Simulation summary

formula, symmetry, system, method, remark, result
NiCo5, #123, -, hybrid DFT (HSE06), "doubtful: the run may have ended in a false, metastable or unconverged electronic or spin state", "near-Fermi-level density of states (DOS, window half-width ≈ 0.2 eV) 0.386 states/eV per atom; degree of spin polarisation around E_F -52.94 %; c11 121.6 GPa; c12 39.00 GPa; c13 157.4 GPa; c33 250.4 GPa"
CuPdPtHf, #119, +2.4% biaxial strain in the (001) plane, DFT (PBEsol), -, "near-Fermi-level density of states (DOS, window half-width ≈ 0.2 eV) 0.377 states/eV per atom; mean carrier speed at the Fermi energy 5.463 10⁵ m/s; mean biaxial stress (tension positive) 5.291 GPa"
Ni4PdSc, #216, +3% uniaxial strain along [110], DFT (PBEsol), -, "near-Fermi-level density of states (DOS, window half-width ≈ 0.2 eV) 1.167 states/eV per atom; energy relative to the unstrained structure 7.604 meV per atom; longitudinal stress in uniaxial tension (+) or compression (−) 6.320 GPa"
Zn2Ni2Ge, #164, -, LDA+SOC, "doubtful: the average over energy may be far from the value at the Fermi level itself, and can even change the other way", "near-Fermi-level density of states (DOS, window half-width ≈ 0.2 eV) 0.438 states/eV per atom"
ZrScP2, #141, -, r²SCAN+SOC, -, "near-Fermi-level density of states (DOS, window half-width ≈ 0.2 eV) 0.337 states/eV per atom"
LaPdGeP, P4/nmm, -, hybrid DFT (HSE06), -, "near-Fermi-level density of states (DOS, window half-width ≈ 0.2 eV) 0.344 states/eV per atom"
Sn3S3Se2Te, #156, -, vdW-DF3-opt2, -, "near-Fermi-level density of states (DOS, window half-width ≈ 0.2 eV) 0.221 states/eV per atom"
Au8Ni, #139, -, DFT (LDA), -, "near-Fermi-level density of states (DOS, window half-width ≈ 0.2 eV) 0.392 states/eV per atom"
Pt4VMnTi2, #65, -, HISS, -, "near-Fermi-level density of states (DOS, window half-width ≈ 0.2 eV) 0.220 states/eV per atom; degree of spin polarisation around E_F -13.12 %; maximum site-projected spin moment 4.438 μB"
Au2Ge2BiSb, #6, +0.5% uniaxial strain along [001], hybrid DFT (HSE06), doubtful: it relaxed to a cell whose proportions differ from the given one's by over 8%, "near-Fermi-level density of states (DOS, window half-width ≈ 0.2 eV) 0.397 states/eV per atom; energy relative to the unstrained structure 0.118 meV per atom; longitudinal stress in uniaxial tension (+) or compression (−) 0.296 GPa"
AgNi7, #225, on the lattice of Pd7Ag, r²SCAN-L, doubtful, "near-Fermi-level density of states (DOS, window half-width ≈ 0.2 eV) 1.669 states/eV per atom"
Cu3Te2, #164, -, PBEsol+D3(BJ), -, "near-Fermi-level density of states (DOS, window half-width ≈ 0.2 eV) 0.305 states/eV per atom"
W4Ti, #166, on the lattice of TiTa4, DFT (PBEsol), -, "near-Fermi-level density of states (DOS, window half-width ≈ 0.2 eV) 0.572 states/eV per atom"
AuMn2Ge, #123, -, DFT (PBEsol), -, "near-Fermi-level density of states (DOS, window half-width ≈ 0.2 eV) 0.588 states/eV per atom; mean carrier speed at the Fermi energy 3.075 10⁵ m/s; degree of spin polarisation around E_F -19.64 %; Voigt–Reuss–Hill shear modulus 63.61 GPa; polycrystalline Young's modulus (Hill) 167.7 GPa; c11 211.0 GPa"
ScAgCd2, Fm-3m, -, TM, -, "near-Fermi-level density of states (DOS, window half-width ≈ 0.2 eV) 0.432 states/eV per atom; mean carrier speed at the Fermi energy 5.685 10⁵ m/s"
MnP-type WP, Pnma, -, vdW-DF3-opt2, -, "near-Fermi-level density of states (DOS, window half-width ≈ 0.2 eV) 0.411 states/eV per atom"